DFT results

Calculations on AlGeTaO6 [P42nm] (+3% uniaxial strain along [001], other dimensions held) with r2SCAN yield a hole conductivity effective mass (directional harmonic mean) of 1.602 m_0, a ΔE vs. the undeformed cell of 13.52 meV per atom and an axial stress under uniaxial loading (tensile positive) of 14.57 GPa.
Calculations on YNaSSe [R3m] with AM05 yield a hole conductivity effective mass (directional harmonic mean) of 0.511 m_0 and a median optical transition energy E_med of 5.559 eV.